Simulation summary

Formula  Case  Theory  Remark  Fermi level, counted upwards from the conduction band minimum, at which the ion takes two electrons and parts into a neutral O vacancy and a distant ion (charge +1) [eV]
F on O's site in amorphous InGaZnO4 of low density (5.24 g/cm³)  at an O site originally bonded to Ga at 1.81 Å, Ga at 1.86 Å, Zn at 2.00 Å  DD-PBE0  a learned potential made the glass; not checked against measurements; one site in one model  -0.04